Computed values

| Compound | Case | Method | Remark | Electric quadrupole interaction constant C_Q(⁶⁷Zn) [MHz] |
|---|---|---|---|---|
| amorphous InGaZnO₄ | Zn atom (bonded to 3 O; 3.21 Å from the defect) at an O vacancy holding one H (charge +1; as H on metal; the missing O was bonded to 2 Ga and 1 Zn; nearest metals Zn at 2.2 Å, Ga at 2.2 Å, Ga at 2.4 Å, Zn at 2.8 Å and Ga at 3.2 Å) | HSE06 on r2SCAN geometries | such values missed their lab check; a learned potential made the glass | 52.0 |